Computed values

Q: What does TASK give for a (101) slab of BaIn₃Sr₂ (parent-cubic {310} orientation, with a thickness of about 8 Å) (remark: doubtful)?
A: The workfunction is 2.46 eV.

Q: What does r2SCAN+D3(BJ) give for CuLi₅Zn (space group C2)?
A: The volume per atom is 14.5 Å³/atom.

Task: estimate the r²SCAN result for the (110) surface plane of HLaO (space group F-43m) (d_slab = 6.0 Å).
Answer: E_vac − E_CBM 1.03 eV

Q: What does PBEsol+SOC give for the (100) surface plane of Fe₇Ir (space group I4/mmm) (d_slab = 4.0 Å) (remark: doubtful: it includes the strain energy of another functional's geometry)?
A: The surface energy per unit area is 2.68 J/m2.

Q: What does r2SCAN+SOC give for the (100) surface of W2B3 (space group Imm2) (12.1 Å film)?
A: The calculated band gap is 0.00 eV.

Q: What does r2SCAN+SOC give for the (101) surface plane of Si₃VW₄ (space group I4/mcm) (d_slab = 10.7 Å)?
A: The density of states N(E) averaged over approximately E_F ± 0.2 eV is 0.685 states/eV per atom.

Task: estimate the rev-vdW-DF2 result for neutral hydrogen at an interstitial site (Hᵢ) in S₃Se₅TaW₃ (space group P3m1) (vs. pure elements, 36 atoms/cell).
Answer: formation energy E_f -0.65 eV

Task: estimate the optB86b-vdW result for O₃S (space group P2₁/c).
Answer: calculated maximum bandgap in the neighbourhood of the Fermi energy 5.437 eV and calculated ε(lowest unoccupied) − ε(highest occupied) 5.437 eV

Q: What does PBEsol give for a (11-20) slab of AgBaSi (thickness t ≈ 11 Å (ordered-cell indices))?
A: The lattice parameter a is 7.577 Å, the b lattice parameter is 9.729 Å, the average nearest-neighbour interatomic distance is 2.765 Å and the z_max − z_min of the atomic positions is 8.798 Å.

Q: What does PBEsol give for a neutral silicon-site vacancy (VSi) in GeNi₂Pt₂Si (space group P4mm) (24-atom supercell)?
A: The density of states N(E) averaged over approximately E_F ± 0.4 eV is 0.479 states/eV per atom.

Task: estimate the r²SCAN result for potassium at the barium position (KBa) in cubic perovskite BaMoO₃ (space group Pm-3m) (25% K substitution).
Answer: lattice parameter a 4.011 Å, doped-site bond distance d_avg, averaged over the 12 nearest neighbours 2.848 Å and volumetric strain based on volume per atom -2.049 %

Q: What does AM05 give for a neutral tantalum-site vacancy (VTa) (site 2 of 2) in PbS₆Ta₃ (space group P6₃/mcm) (vs. pure elements, 40 atoms/cell) (remark: doubtful: it includes the strain energy of another functional's geometry)?
A: The formation energy E_f is 4.87 eV.

Task: estimate the HSE06 result for the (100) surface of HgTlCl (space group P4/nmm) (6.5 Å film).
Answer: calculated lowest direct bandgap 2.963 eV

Task: estimate the LAK result for a neutral silicon antisite on the germanium site (SiGe) in CGe₄Si₅ (space group I-4) (vs. pure elements, 40 atoms/cell) (remark: doubtful: it includes the strain energy of another functional's geometry).
Answer: formation energy E_f -0.17 eV

Task: estimate the PET-OMat-S (machine-learned potential) result for a neutral Ag vacancy in CoAgCu5 (space group I4mm) (35-atom cell, from the pure elements).
Answer: formation energy E_f 0.11 eV

Task: estimate the PET-OMAD-S (machine-learned potential) result for Pt substituting for Cu in ZrRh2Cu (space group P4/mmm) (1 in 8).
Answer: substitution energy E_sub -0.82 eV

Task: estimate the HISS result for AlCu₂Ni₁₂Pt (space group I4/mmm) (remark: doubtful: it includes the strain energy of another functional's geometry).
Answer: formation energy referenced to the P4/mmm phases of PtNi₆Cu and AlNi₆Cu -28.47 meV atom⁻¹

Task: estimate the r2SCAN+D3(BJ) result for the (100) surface plane of Ge₂Nb₃ (space group P4/mbm) (d_slab = 6.8 Å).
Answer: calculated band gap 0.00 eV

Task: estimate the PET-OMat-S (machine-learned potential) result for Al₃Co₂ (space group I4/mmm).
Answer: polycrystalline shear modulus in the Voigt-Reuss-Hill approximation 67.77 GPa, VRH-averaged elastic modulus E 175.8 GPa, elastic constant C11 187.3 GPa, elastic constant C12 148.5 GPa, elastic constant C13 110.4 GPa and elastic constant C33 191.3 GPa

Q: What does r²SCAN give for C₂SbSiTi₄ (space group P-6m2)?
A: The E_form is -0.83 eV/atom.

Q: What does r²SCAN give for lead at the silver position (PbAg) (11-fold site) in Ag₃Cu₂La₂ (space group C2/m) (substitution level 1/12)?
A: The substitution energy E_sub is -0.30 eV.

Q: What does r2SCAN+rVV10 give for the (001) surface plane of FFeO₃Te (space group P2₁/c) (d_slab = 6.2 Å) (remark: not the ground state)?
A: The IP is 5.52 eV.

Task: estimate the r²SCAN result for the (100) surface plane of Ni₆S₂Si (space group I4mm) (d_slab = 5.2 Å).
Answer: density of states N(E) averaged over approximately E_F ± 0.2 eV 0.833 states/eV per atom

Q: What does LDA give for the (110) surface plane of FeP₄ (space group C222₁) (d_slab = 8.9 Å) (remark: doubtful: it includes the strain energy of another functional's geometry)?
A: The surface energy per unit area is 1.62 J/m2.

Q: What does HSE06 give for a neutral I vacancy (site 1 of 2) in a sheet of TaOI2 (32-atom cell, from the pure elements) (remark: doubtful: it includes the strain energy of another functional's geometry)?
A: The formation energy E_f is 2.86 eV.

Task: estimate the SevenNet-l3i5 (machine-learned potential) result for lanthanum at the hafnium position (LaHf) in scheelite GeHfO₄ (substitution level 1/4).
Answer: substitution energy E_sub 2.90 eV

Q: What does PBEsol give for indium at the hafnium position (InHf) in Co₇Ge₆Hf₄ (space group Im-3m) (substitution level 1/8)?
A: The substitution energy E_sub is 2.61 eV.

Q: What does PBEsol give for a neutral lanthanum-site vacancy (VLa) in Au₄LaSb (space group F-43m) (24-atom supercell)?
A: The density of states N(E) averaged over approximately E_F ± 0.4 eV is 0.368 states/eV per atom.

Task: estimate the PET-MAD-S 1.6 (machine-learned potential) result for Cd₅HgMg₄Te₁₀ (space group C222).
Answer: E_form -0.75 eV/atom

Q: What does v2-sregTM give for La4YCu5 (space group P4/mmm)?
A: The density of states N(E) averaged over approximately E_F ± 0.4 eV is 1.026 states/eV per atom.

Task: estimate the r²SCAN result for copper at the nickel position (CuNi) (next to 4 Mo and 8 Pt) in MoNi₃Pt₄ (space group C2/m) (substitution level 1/12).
Answer: lattice parameter a 5.416 Å, b lattice parameter 5.418 Å, lattice parameter c 7.946 Å, doped-site bond distance d_avg, averaged over the 12 nearest neighbours 2.705 Å and volumetric strain based on volume per atom 0.295 %

Task: estimate the HSE06 result for the (100) surface plane of Ga₂YZn₂ (space group P4/nmm) (d_slab = 8.1 Å).
Answer: workfunction 4.15 eV